At the transition-state theory on r2SCAN+rVV10 level, acetone adsorbed on amorphous SiO2 surface with an OH density of 4.1 nm⁻² (1.45 nm² surface unit cell) (remark: not checked against measurements; one patch of a glass that a learned potential made; the slab has a lower form) shows a Arrhenius activation energy of molecular desorption (250 °C) of 1.06 eV, a log10 of the prefactor of molecular desorption in s⁻¹ (250 °C) of 17.5, a log10 of the rate constant of molecular desorption in s⁻¹ (150 °C) of 4.9, a log10 of the rate constant of molecular desorption in s⁻¹ (250 °C) of 7.3, a log10 of the rate constant of molecular desorption in s⁻¹ (350 °C) of 8.9 and a log10 of the rate constant of molecular desorption in s⁻¹ (450 °C) of 10.1.

At the r2SCAN+rVV10 level, La-doped wurtzite AlN with La on 8.33% of cation sites ((0001) film, 0% biaxial strain, one Al44La4N48 SQS, lowest-barrier unconstrained switching path found, 48 f.u.) shows a volume per cation site (at the transition state) of 22.81 Å³, a c/a ratio (at the transition state) of 1.639 and a calculated band gap (at the transition state) of 3.36 eV.

According to B3LYP-D4/C-PCM, aqueous [AlF2(H2O)3-OH2]⁺ (before any attack on the bond shown by the dash) has a Al-O distance (bond to the leaving group) of 1.964 Å.

According to RPBE//r2SCAN+rVV10, an initially clean α-Al2O3(0001) slab in which 0.7 oxygen atoms per nm² have each been exchanged for 2 Cl (surface unit cell of 1.37 nm²) has a shift of the vacuum level from the unmodified surface (against the potential deep in the slab) of 1.25 eV.

According to LAK on r2SCAN geometries, an O atom (bonded to 2 Ga and 1 Zn; 2.89 Å from the defect) at interstitial H (charge +1; as a hydroxyl; nearest metals Zn at 2.2 Å, Ga at 2.5 Å, Ga at 2.8 Å, Zn at 2.8 Å and In at 3.0 Å) in amorphous In-Ga-Zn-O (In:Ga:Zn = 3:1:2) (remark: such values missed their lab check; a learned potential made the glass) has a quadrupole coupling C_Q of ¹⁷O of 5.31 MHz.

At the r2SCAN-D4//ωB97X-D3(BJ) level, the gas-phase dissociative electron attachment e⁻ + TaCl3Br2 → TaCl2Br2 + Cl⁻ (remark: not checked against measurements) shows a thermochemical threshold energy at 0 K of 0.16 eV.

At the RPBE//rev-vdW-DF2 level, the reaction Sc(Me-amd)* → Sc* + Me-amd* on Al/Sc-terminated Al3Sc(111) (Me-amd: N,N'-dimethylacetamidinate) shows an activation barrier from the adsorbed reactant of 2.11 eV.

At the rev-vdW-DF2 level, CH3NC(CH3)NCH2 adsorbed on Co/Si-terminated CoSi(100) precovered with 6.8 SiCl per nm² (1.17 nm² cell) (remark: this method missed its lab check on clean surfaces; the layer rearranges into a higher form than its reference, and a lower one may exist; an adsorbed state may be short-lived; the layer has a lower arrangement that the search missed) shows an adsorption energy (negative if bound) of -1.90 eV and a change in adsorption energy from the clean surface (positive if weaker) of 1.22 eV.

According to LAK + Boltzmann transport with a constant mean free path, YRuGa3 [Pm-3m] (r2SCAN structure) (remark: the same calculation in r2SCAN missed its lab check; the mean Hall coefficient's sign depends on the scattering that is assumed) has an ordinary weak-field Hall coefficient at 295 K (negative if electron-like) of 0.758 ×10⁻¹⁰ m³/C.

According to scalar-relativistic ωB97M-V, an isolated neutral Li–Ba atom pair (lowest state found, referenced to the free atoms) (remark: not checked against measurements) has an interaction energy (0.35 Å apart) of 969.0 eV, an interaction energy (0.4 Å apart) of 705.5 eV, an interaction energy (0.45 Å apart) of 529.2 eV, an interaction energy (0.5 Å apart) of 405.0 eV, an interaction energy (0.6 Å apart) of 244.5 eV and an interaction energy (0.7 Å apart) of 152.5 eV.

According to RPBE//rev-vdW-DF2, the reaction CH3C(O)CHC(CH2)O* → CH2C(O)CHC(CH2)O* + H* on Ni(111) (remark: not checked against measurements) has a reaction energy (each species adsorbed separately) of 0.25 eV.

According to rev-vdW-DF2, CC(CF3)O_ads on rhodium (111) has a net Bader charge on the adsorbate of -0.76 e, a work function change on adsorption (one adsorbate per 1.01 nm²) of 0.46 eV and a highest harmonic wavenumber of the adsorbate of 1248 cm-1.

According to r2SCAN, Ge [Fd-3m] (stretched along [100], otherwise unconstrained) has a shortest Ge-Ge distance (among the unstrained crystal's neighbours, at the highest stress) of 2.62 Å and a longest Ge-Ge distance (among the unstrained crystal's neighbours, at the highest stress) of 2.62 Å.

According to harmonic transition-state theory on optB88-vdW//rev-vdW-DF2, the reaction NH3* + Br* → NH2* + HBr* on Mo(110) precovered with 3.6 Br per nm² (1.12 nm² cell) (remark: the same calculation in rev-vdW-DF2 missed its lab check on clean surfaces' barriers) has a log10 of the forward rate constant in s⁻¹ (200 °C, per site at unit coverages) of -5.6, a log10 of the forward rate constant in s⁻¹ (300 °C, per site at unit coverages) of -2.4, a log10 of the forward rate constant in s⁻¹ (400 °C, per site at unit coverages) of -0.2 and a log10 of the backward rate constant in s⁻¹ (300 °C, per site at unit coverages) of 10.0.

According to r2SCAN, an In atom (neighbours O at 2.12, 2.15, 2.15, 2.27 and 2.38 Å; H at 1.80 Å; nearest metal In at 3.30 Å; 1.8 Å from the defect) at interstitial H (charge -1; as H on metal; nearest metals In at 1.8 Å, In at 1.9 Å, Ga at 2.8 Å, Ga at 3.2 Å and In at 3.5 Å) in amorphous indium-gallium oxide (3:1 In:Ga) (remark: such values missed their lab check, which had only other elements; a learned potential made the glass; usually not the lowest form at this charge) has a quadrupole coupling C_Q of ¹¹⁵In of -188 MHz and a field-gradient asymmetry η of 0.85.

At the rev-vdW-DF2 level, the reaction tmeda* → CH3N(CH3)CH2CHN(CH3)CH3* + H* on Si-terminated CoSi2(111) (tmeda: tetramethylethylenediamine) (remark: not checked against measurements) shows a reaction energy (each species adsorbed separately) of 0.04 eV.

At the HSE06 level, substitutional Se (Se_C) in diamond (C) shows an emission width at 300 K (hole capture at charge +1) of 0.60 eV.

At the harmonic transition-state theory on RPBE//rev-vdW-DF2 level, the elementary step N2* → 2 N* on NiAl(110) with mixed Al/Ni termination (remark: the reactant is unbound in this method, so this means little) shows a log10 of the forward rate constant in s⁻¹ (200 °C) of -13.4, a log10 of the forward rate constant in s⁻¹ (300 °C) of -9.1 and a log10 of the forward rate constant in s⁻¹ (400 °C) of -6.0.

At the B3LYP-D4/C-PCM level, the second transition state in the aqueous cleavage of the Si-O bond of SiF2-O in the ring SiF2O(SiH2O)4 (a cluster model of SiO2) by HF with H3O⁺ (3 further explicit waters, etchant at 1 mol/L, its parts already together, associative path; at this point: H transfer) shows a Si-O distance (bond to the leaving group) of 1.838 Å and a magnitude of the imaginary frequency of 384 cm-1.

According to HSE06 on r2SCAN geometries, an In atom (neighbours O at 2.10, 2.15, 2.20 and 2.32 Å; nearest metal Zn at 3.15 Å; 2.25 Å from the defect) with the most spin in its sphere at an O vacancy holding one H (charge 0; as H on metal; the missing O was bonded to 1 In, 1 Ga and 1 Zn; nearest metals Zn at 2.1 Å, Ga at 2.2 Å, In at 2.3 Å, Zn at 2.8 Å and In at 3.0 Å) in underdense amorphous InGaZnO4 of density 5.24 g/cm³ (remark: a learned potential made the glass; this form is never the stable one in HSE06) has a net s spin on the atom (in its PAW sphere) of 0.241 electrons, a net p spin on the atom (in its PAW sphere) of 0.083 electrons and a net d spin on the atom (in its PAW sphere) of 0.002 electrons.

According to LAK on r2SCAN geometries, an In atom (neighbours O at 2.04, 2.08, 2.08 and 2.14 Å; H at 2.17 Å; nearest metal Ga at 3.10 Å; 2.17 Å from the defect) at interstitial H (charge 0; as H on metal; nearest metals Zn at 1.6 Å, In at 2.2 Å, Ga at 2.5 Å, Ga at 3.1 Å and Ga at 3.2 Å) in amorphous In-Ga-Zn-O (In:Ga:Zn = 1:3:2) (remark: a learned potential made the glass; the structure isn't a minimum in HSE06; this form is never the stable one in HSE06) has a net s spin on the atom (in its PAW sphere) of -0.002 electrons, a net p spin on the atom (in its PAW sphere) of -0.002 electrons and a net d spin on the atom (in its PAW sphere) of 0.001 electrons.

At the scalar-relativistic r2SCAN level, an isolated neutral Rb–Ag atom pair (putative electronic ground state) shows an energy of the next electron configuration found above the lowest (0.3 Å apart) of 0.37 eV, an energy of the next electron configuration found above the lowest (0.35 Å apart) of 0.53 eV, an energy of the next electron configuration found above the lowest (0.45 Å apart) of 0.07 eV, an energy of the next electron configuration found above the lowest (0.5 Å apart) of 0.15 eV, an energy of the next electron configuration found above the lowest (0.6 Å apart) of 0.21 eV and an energy of the next electron configuration found above the lowest (0.7 Å apart) of 0.18 eV.

At the r2SCAN level, a Ga atom (with a share of the trapped electrons; neighbours O at 1.86, 1.95 and 1.96 Å; H at 1.90 Å; nearest metal Ga at 2.48 Å; 1.52 Å from the defect) at an O vacancy holding one H (charge -1; as H on metal; the missing O was bonded to 3 Ga; nearest metals Ga at 1.5 Å, Ga at 1.7 Å, Ga at 2.1 Å, Ga at 3.2 Å and Ga at 3.4 Å) in amorphous gallium-zinc oxide (5:1 Ga:Zn) (remark: a learned potential made the glass; metals trap two of the electrons, and in HSE06 such forms are almost never as stable as charge +1) shows a gain of s electrons in the atom's sphere (relative to the same atom without the defect) of 0.06.

At the optB86b-vdW level, 2L PtS2 (antiparallel, AbC CbA) (8 GPa pressure applied perpendicular to the layers, first letter is the lowest site, anion sites in capitals) (remark: not checked against measurements; sensitive to the choice of valence shells) shows an energy (enthalpy) relative to AbC AcB stacking of 533.91 meV per unit cell and an interlayer spacing between the facing atomic planes of 3.051 Å.

According to rev-vdW-DF2, the reaction cyclo[CH2CH2CH2CH2CH2CH2]* → cyclo[CH2CH2CH2CH2CH2CH]* + H* on Ir(211) (remark: this method missed its lab check) has an activation barrier from the adsorbed reactant of 0.30 eV and an energy of the transition state relative to the gas-phase reactant of -0.54 eV.

According to B2GP-PLYP-D3(BJ)//ωB97X-D3(BJ), electron-impact cracking of W(NH2)3 gas to W(NH2)2⁺ + NH2 + 2e⁻ (remark: not checked against measurements) has a thermochemical threshold energy at 0 K of 10.61 eV.

At the RPBE level, a single Ir adatom on Ta(110) under 3% of biaxial compression (remark: not checked against measurements) shows a hopping diffusion barrier in the easiest direction of 0.722 eV.

At the B3LYP-D4/C-PCM level, the first transition state in the aqueous cleavage of the Ge-O bond of Ge(OH)2F-OGe(OH)3 (a cluster model of GeO2) by F⁻ (3 further explicit waters, etchant at 1 mol/L, associative path; at this point: Ge-F forms) shows a Ge-O distance (bond to the leaving group) of 1.759 Å, a magnitude of the imaginary frequency of 77 cm-1, a Ge-F distance (forming bond) of 2.634 Å and an angle between the forming bond and the bond to the leaving group of 84 degrees.

At the r2SCAN+rVV10 level, the reaction HfCl4 → HfCl3* + Cl* at a full inhibitor layer of pyrrole (bound by pyrrole → C4H4N* + ½ H2; 4.7 per nm²) on pristine W(110) (1.48 nm² surface unit cell) shows a Bader charge of the reacting W atom at the transition state of 0.22 e, a Bader charge of the reacting Hf atom at the transition state of 2.35 e and a Bader charge of the reacting Cl atom at the transition state of -0.66 e.

According to r2SCAN, an interstitial Al in organosilicate glass (SiCOH) with CH2 making up a quarter of the inter-silicon bridges (charge state +3, EF at midgap, averaged over the lowest-energy site of each cell) (remark: not checked against measurements; the glass is a bond-switching model) has a solution energy (against bulk Al) of 6.09 eV and a solution energy (against a free Al atom) of 2.50 eV.

According to HSE06 ΔSCF on r2SCAN geometries, an O atom (neighbours Zn at 1.94 Å (which has 4 O), Zn at 1.99 Å (4 O), Zn at 2.00 Å (4 O), Zn at 2.00 Å (4 O)) in amorphous gallium-zinc oxide (1:2 Ga:Zn) (quenched, defect-free, sample ID 2) (remark: not checked against measurements; a learned potential made the glass) has a core-level O 1s binding-energy shift (relative to its element's mean in the defect-free film) of -0.02 eV.

According to LAK on r2SCAN geometries, a Ga atom (bonded to 4 O; 3.21 Å from the defect) at interstitial H (charge +1; as a hydroxyl; nearest metals In at 2.6 Å, In at 2.7 Å, In at 2.7 Å, Zn at 2.8 Å and Ga at 3.2 Å) in amorphous In-Ga-Zn-O (In:Ga:Zn = 2:1:1) (remark: such values missed their lab check; a learned potential made the glass; the sign means little, as η is near 1) has a quadrupole coupling C_Q of ⁷¹Ga of 16.1 MHz.